First-principles data

Compound	Symmetry	Functional	Result
MnYbSi	No. 62	DFT (r2SCAN)	largest spin moment within a sphere 3.73 μB; best other order less best altermagnet -90 meV per magnetic atom
Pu2OCl3	No. 12	r2SCAN+U	largest spin moment within a sphere 4.61 μB
Ni12FeTi3	No. 123	DFT (r2SCAN)	largest spin moment within a sphere 3.31 μB
Ir3PuB2	No. 191	DFT (r2SCAN)	largest spin moment within a sphere 4.93 μB
MoMnNi2P4	Pmm2	DFT (r2SCAN)	largest spin moment within a sphere 2.34 μB
Cs8Fe2O7	P21/c	r2SCAN+U	largest spin moment within a sphere 3.69 μB; best other order less best altermagnet -60 meV per magnetic atom
MnVP2O8	No. 1	r2SCAN+U	largest spin moment within a sphere 4.33 μB
SnFeZnO4	No. 91	r2SCAN+U	largest spin moment within a sphere 3.34 μB; mean spin splitting in the top 1 eV of filled states 0.003 eV; mean spin splitting in the bottom 1 eV of empty states 0.003 eV; best other order less best altermagnet -0.3 meV per magnetic atom